Calculated properties

With r2SCAN+rVV10, we obtain for CsNaAg2I4 [I222] a principal component of the electric field gradient at the cesium site of 1.28 ×10²¹ V/m², an EFG asymmetry parameter η at the Cs site of 0.60, a Cs quadrupolar coupling constant C<sub>Q</sub> (absolute value) of 0.106 MHz, a frequency of the uppermost Cs NQR line of 0.022 MHz, a principal component of the electric field gradient at the sodium site of -0.23 ×10²¹ V/m² and an EFG asymmetry parameter η at the Na site of 0.31.
With r²SCAN, we obtain for Sc<sub>4</sub>RuPd<sub>2</sub>Sn [R-3m] a principal component of the electric field gradient at the ruthenium site of 4.34 ×10²¹ V/m², an EFG asymmetry parameter η at the Ru site of 0.00, a Ru quadrupolar coupling constant C<sub>Q</sub> (absolute value) of 48.3 MHz, a frequency of the uppermost Ru NQR line of 14.5 MHz, a principal component of the electric field gradient at the palladium site of -1.38 ×10²¹ V/m² and an EFG asymmetry parameter η at the Pd site of 0.00.
With r²SCAN, we obtain for ZnBeS<sub>2</sub> [Pmc2<sub>1</sub>] a principal component of the electric field gradient at the zinc site of -1.38 ×10²¹ V/m², an EFG asymmetry parameter η at the Zn site of 0.15, a Zn quadrupolar coupling constant C<sub>Q</sub> (absolute value) of 4.06 MHz, a frequency of the uppermost Zn NQR line of 1.21 MHz, a principal component of the electric field gradient at the beryllium site of 0.066 ×10²¹ V/m² and an EFG asymmetry parameter η at the Be site of 0.92.
With r²SCAN, we obtain for ScZr<sub>5</sub>Ni<sub>6</sub> [Immm] a principal component of the electric field gradient at the scandium site of -1.70 ×10²¹ V/m², an EFG asymmetry parameter η at the Sc site of 0.50, a Sc quadrupolar coupling constant C<sub>Q</sub> (absolute value) of 9.07 MHz and a frequency of the uppermost Sc NQR line of 1.89 MHz.
Calculations on C<sub>9</sub>H<sub>5</sub>ClINO [P2<sub>1</sub>/c] with r2SCAN+rVV10 yield a principal component of the electric field gradient at the chlorine site of 37.2 ×10²¹ V/m², an EFG asymmetry parameter η at the Cl site of 0.11, a Cl quadrupolar coupling constant C<sub>Q</sub> (absolute value) of 73.5 MHz and a frequency of the uppermost Cl NQR line of 36.8 MHz.
Calculations on Sr<sub>3</sub>Zn<sub>9</sub>Al<sub>2</sub> [Immm] with r²SCAN yield a principal component of the electric field gradient at the aluminum site of 1.39 ×10²¹ V/m², an EFG asymmetry parameter η at the Al site of 0.73, an Al quadrupolar coupling constant C<sub>Q</sub> (absolute value) of 4.91 MHz and a frequency of the uppermost Al NQR line of 1.36 MHz.
With r2SCAN+rVV10, we obtain for PbGa2ZrCl8 [P2/m] a principal component of the electric field gradient at the lead site of 15.2 ×10²¹ V/m², an EFG asymmetry parameter η at the Pb site of 0.83, a principal component of the electric field gradient at the gallium site of 4.31 ×10²¹ V/m², an EFG asymmetry parameter η at the Ga site of 0.45, a Ga quadrupolar coupling constant C<sub>Q</sub> (absolute value) of 17.8 MHz and a frequency of the uppermost Ga NQR line of 9.21 MHz.
Calculations on Ba<sub>2</sub>Y<sub>2</sub>O<sub>5</sub> [P4/mmm] with r²SCAN yield a principal component of the electric field gradient at the yttrium site of 17.3 ×10²¹ V/m² and an EFG asymmetry parameter η at the Y site of 0.00.